Simulation summary

Rh₃PdSn₂ in #65 by DFT-r2SCAN => mean atoms-in-molecules (AIM) charge on Rh -0.45 e, mean atoms-in-molecules (AIM) charge on Pd -0.27 e, mean atoms-in-molecules (AIM) charge on Sn 0.81 e